DFT results

## Rb5US6 in C2/m
r2SCAN+rVV10 results
nearest neighbours (U–S): 2.56 Å
nearest neighbours (Rb–S): 3.22 Å

## CsAuS in Cmcm
r2SCAN+rVV10 results
energy above hull: 0.0 meV/atom
cohesive energy: 3.45 eV/atom
density: 6.21 g/cm³
formation energy with spin-orbit coupling: -0.879 eV/atom

## Y2Si in Cmcm
r²SCAN results
magnetic moment: 0.0 μB per atom

## La2PdAl in P4/mmm
r²SCAN results
interband ε2 (3 eV): 11
interband ε2 (5 eV): 9.0

## PuHfO3 in Pnma
r²SCAN results
nearest neighbours (Hf–O): 2.09 Å
nearest neighbours (Pu–O): 2.46 Å

## HfCr3Ge2 in P63/mmc
r2SCAN+SOC results
magnetic anisotropy constant: 0.67 MJ/m³
magnetic anisotropy energy: 0.13 meV per magnetic atom
magnetic anisotropy field: 6.7 T
magnetic hardness parameter: 3.63
bound on the energy product: 13 kJ/m³
spin magnetisation: 0.25 T

## PdCuAg in C2/m
r²SCAN results
absorption of a small sphere in water (400 to 700 nm): 23 μm²/μm³
absorption of a small sphere in water (700 to 1350 nm): 5.5 μm²/μm³

## BaCrF6 in C2/m
r2SCAN+U results
Curie temperature: 4.0 K
mean field temperature: 5.5 K
Curie Weiss temperature: 5.5 K
magnon bandwidth: 2.7 meV
spin wave stiffness: 5.6 meV Å²
exchange stiffness: 0.04 pJ/m

## La4SiSbSe2 in P2/m
r2SCAN+rVV10 results
formation energy: -1.7 eV per atom

## Ca2OsIO6 in C2/m
r²SCAN results
mean spins with what they induce (Os): 1 μB

## NiRu2Ir3 in C2/m
r²SCAN results
quadrupole coupling size (Ru): 36.7 MHz
highest NQR line (Ru): 10.8 MHz

## FeThCl6 in C2/c
HSE results
theoretical band gap: 3.8 eV

## K2LiNp3S8 in P1
r2SCAN+rVV10 results
electron mass (along [110]): 1.4 m_e
electron mass (along [1−10]): 5.6 m_e

## LaMg3Pt2 in Immm
r²SCAN results
formation energy: -0.8 eV per atom

## LaCoB in P4/nmm
r2SCAN+rVV10 results
unscreened plasma energy of free electrons: 3.25 eV
least unscreened plasma energy over polarisations: 2.45 eV
lowest plasmon: 11.35 eV
sunlight absorbed by an opaque piece: 48 %
daylight through a 10 nm film: 27 %
width of hyperbolic range: 0.00 eV

## CoPtGe2 in Pmc21
r²SCAN results
permittivity at 633 nm (ε1): 10
permittivity at 633 nm (ε2): 27